{"compound": "NbAl₃ in contact with AlAs(110)", "method": "r²SCAN", "specific interfacial energy [J/m^2]": 1.58}
{"compound": "Pnma Ir₃Si₄(100) on top of Cmcm CaSO₄(001)", "method": "r2SCAN+rVV10 with HSE06 band edges", "remark": "this method failed a lab check: a barrier's change between two metals on one substrate", "ΦBn [eV]": 2.94, "ΦBp [eV]": 5.27}